DFT results

Crystal & Symmetry & Theory & Net magnetic moment [μB per atom] \\
\hline
AgCuAl$_{2}$O$_{4}$ & No. 15 & r²SCAN+rVV10 & 0.00 \\
Sr$_{2}$Nb$_{2}$O$_{7}$ & No. 227 & GGA-PBEsol & 0.00 \\